## tetragonal (P42/nmc) ZrO2 with Ce on 6.25% of the cation sites, stress-free, one quasi-random Zr30Ce2O64 cell
r²SCAN+rVV10 results
remark: this method missed its lab check
energy referenced to the polar Pca21 structure: 16.4 meV per formula unit

## amorphous InGaZnO4 of low density (4.75 g/cm³), O atom (neighbours Zn at 1.83 Å (which has 3 O), Zn at 1.94 Å (4 O), In at 2.03 Å (5 O)), defect-free, quenched sample 2, 1 eV broadening, energy scale calibrated to ZnO's measured peak
r²SCAN with half a core hole results
remark: such values missed their lab check; a learned potential made the glass
oxygen K-edge XAS onset (0.25 Mb cross-section threshold): 531.41 eV
E_centroid (O K-edge XAS, 528–548 eV): 538.84 eV
position of the 1st of 2 absorption peaks at the O K edge: 533.6 eV
position of the 2nd of 2 oxygen K-edge absorption peaks: 537.2 eV

## 4H-silicon carbide, substitutional Zr on the C site (Zr_C), 4H structure, zirconium relaxes away from the quasi-cubic carbon site, net charge +2, 1 × 10^20 defects/cm^3, ignoring scattering by free carriers, mean over all directions
HSE06 (partly with r²SCAN force constants) + T-matrix and Boltzmann transport results
remark: the same calculation in r2SCAN missed its lab check on dopants that give free carriers; the defect's scattering is probably a little low; from a small supercell, whose images affect the defect strongly
200 K lattice thermal conductivity: 177 W/(m K)
400 K lattice thermal conductivity: 92.9 W/(m K)
600 K lattice thermal conductivity: 69.7 W/(m K)

## the gas-phase dissociation Ru(CO)(PF3) → Ru(PF3) + CO
PBE0-D3(BJ)//ωB97X-D3(BJ) results
remark: not checked against measurements; a ground state's spin is unsure
bond strength (BDE, 0 K): 1.92 eV

## P at the Σ5 symmetric tilt GB in bcc Mo with boundary plane (310) and tilt axis [001], 1.27 at/nm² of solute
PBEsol results
remark: the same calculation in r2SCAN missed its lab check
E_seg at the most stable site (reference: most stable site in bulk Mo, negative = bound): -1.47 eV

## a-In–Ga–Zn–O with cation ratio In:Ga:Zn = 1:1:2, O atom (bonded to 3 In and 1 Zn; to 2 In and 1 Zn without the defect; 3.18 Å from the defect) at an O vacancy holding one H (charge -1; as H on metal; the missing O was bonded to 1 In, 1 Ga and 2 Zn; nearest metals Zn at 1.9 Å, Zn at 1.9 Å, In at 2.5 Å, Ga at 2.9 Å and In at 3.4 Å)
r2SCAN results
remark: such values missed their lab check; a learned potential made the glass; it may ionize in a larger cell; metals trap two of the electrons, and in HSE06 such forms are almost never as stable as charge +1; includes a lasting rearrangement of the glass
oxygen-17 quadrupolar coupling C_Q: 1.40 MHz
electric field gradient asymmetry parameter: 0.36

## anatase titanium dioxide (I41/amd), O vacancy neighboring substitutional Al on the Ti site (V_O–Al_Ti), charge +2, spin 1/2, about C1 symmetry, nucleus: O with 3 Ti at 2.05 to 2.23 Å, with the most spin
PBEsol on HSE06 geometries results
remark: the defect's images may have set the spin's place
isotropic hyperfine interaction with the oxygen-17 nucleus: -25.4 MHz
¹⁷O dipolar hyperfine coupling T (A∥ = a_iso + 2T): -96.8 MHz
¹⁷O C_Q: -10.0 MHz
Voronoi atomic spin population ρ: 0.669 electrons

## gas-phase electron-impact dissociative ionization Ir(O)H + e⁻ → O⁺ + IrH + 2e⁻
B2GP-PLYP-D3(BJ)//ωB97X-D3(BJ) results
remark: not checked against measurements
thermochemical threshold E_th(0 K): 18.50 eV

## one added water molecule (whole or as two hydroxyls) in amorphous In-Zn oxide (In:Zn = 1:2), Fermi level at the conduction band minimum, against water vapour
HSE06 (relaxed in HSE06) results
remark: a learned potential made the glass; not checked against measurements, and a related check on crystals missed; without dispersion
standard deviation over sites beside voids of the formation energy (charge 0, as two hydroxyls): 0.35 eV
standard deviation over sites beside voids of the formation energy (charge 0, as a whole molecule): 0.28 eV

## reaction SiHCl* → SiCl* + H* on Si-terminated ZrSi2(021) (axes c < a < b)
rev-vdW-DF2 results
remark: the barrier may be too low, as DFT didn't follow the whole path
stretched Si-H bond length in the TS geometry (bond breaking): 1.81 Å
absolute value of the transition-state imaginary frequency, frozen slab: 143 cm-1
net Bader charge of the adsorbate at the transition state: -0.52 e
ZPE correction to the forward barrier: -0.09 eV

## β-silicon nitride, Ta interstitial (Ta_i), charge 0, spin 1/2, about S6 symmetry, nucleus: N with 3 Si at 1.72 to 1.74 Å, 3.34 Å from the atom with the most spin, mean of 6 alike
r²SCAN on HSE06 geometries results
remark: in a test radical the isotropic part was over 25% off the all-electron value
¹⁴N isotropic hyperfine coupling constant: 2.95 MHz
dipolar hyperfine coupling T of ¹⁴N (A∥ = A_iso + 2T): 0.66 MHz

## monoclinic boron carbide (Cm), substitutional Sb on the C site (Sb_C), Wyckoff 2a site, 6-fold coordinated by B, mean neighbour distance 1.74 Å
r²SCAN with HSE06 band edges results
remark: such peaks were too low in GaN; this method missed its lab check on levels
emission peak energy for radiative hole capture in charge state -1: 2.18 eV